Task: estimate the r²SCAN+D3(BJ) result for a neutral Se-on-S antisite (SeS) (site 2 of 4) in Pt5S4Se5Te in P3m1 (45-atom simulation cell).
Answer: average outward breathing displacement of the defect's nearest neighbours 0.051 Å and largest host-atom relaxation distance 0.074 Å

Q: What does r2SCAN give for a neutral Pb vacancy in Zr5Pb3O in P63/mcm (36-atom cell)?
A: The average outward breathing displacement of the defect's nearest neighbours is -0.085 Å and the largest host-atom relaxation distance is 0.182 Å.

Task: estimate the r²SCAN+D3(BJ) result for a neutral Pt-on-Se antisite (site 3 of 6) in TiPt4S4Se6 in P3m1 (45-atom cell).
Answer: average outward breathing displacement of the defect's nearest neighbours -0.149 Å and largest host-atom relaxation distance 0.346 Å

Q: What does r2SCAN give for a neutral vacancy on the Fe sublattice (VFe) (site 2 of 2) in LaFe2Si in R3m (32-atom simulation cell)?
A: The average outward breathing displacement of the defect's nearest neighbours is -0.043 Å and the largest host-atom relaxation distance is 0.199 Å.

Q: What does r2SCAN give for a neutral vacancy on the Ga sublattice (VGa) (site 2 of 3) in MgY4Ga3 in P4/mmm (32-atom simulation cell)?
A: The average outward breathing displacement of the defect's nearest neighbours is -0.048 Å and the largest host-atom relaxation distance is 0.085 Å.

Q: What does PBEsol give for a neutral vacancy on the Ag sublattice (VAg) (site 2 of 3) in Ag2SnSe3 in Fdd2 (24-atom simulation cell)?
A: The average outward breathing displacement of the defect's nearest neighbours is -0.265 Å and the largest host-atom relaxation distance is 0.360 Å.

Task: estimate the r2SCAN result for a neutral vacancy on the C sublattice (v_C) (site 1 of 2) in Zr4VC2N3 in Imm2 (30-atom simulation cell).
Answer: average outward breathing displacement of the defect's nearest neighbours 0.090 Å and largest host-atom relaxation distance 0.285 Å

Q: What does r2SCAN give for a neutral vacancy on the Sb sublattice (VSb) (5-fold site) in Sr2Pd4SnSb3 in P-4m2 (30-atom simulation cell)?
A: The average outward breathing displacement of the defect's nearest neighbours is 0.300 Å and the largest host-atom relaxation distance is 0.369 Å.